According to rev-vdW-DF2, interstitial C in the subsurface of Si-terminated TaSi2(10-12) (1.0 C atoms/nm², lowest-energy site within 2.15 Å below the surface) has a distance from the carbon atom to its nearest tantalum neighbor of 2.41 Å.